compound  space group  case  theory  remark  result
BaSrRu2O6 (barium strontium ruthenium oxide)  Imm2  -  MACE-MPA-0 (machine-learned potential)  -  formation enthalpy -1.88 eV atom⁻¹
Ru-Ir compound RuIr8  I4/mmm  (110) face, thickness t = 5.7 Å  HISS  doubtful: it includes the strain energy of another functional's geometry  E_surf 3.69 J m⁻²
CaSn2Te3 (calcium tin telluride)  P-3m1  (10-10) face, thickness t = 15.4 Å  TASK  -  E_vac − E_CBM 3.46 eV
Co3GeNiSi  Pmn2_1  -  DFT-PBEsol  -  average DOS within approximately ±0.4 eV of the Fermi level 0.874 states/eV per atom; spin polarization near EF -22.33 %; G_VRH 95.27 GPa; isotropic Young's modulus in the Voigt–Reuss–Hill (VRH) scheme 250.4 GPa; maximum atom-resolved spin moment 0.588 μB; Poisson's ratio from the Hill-averaged bulk and shear moduli 0.314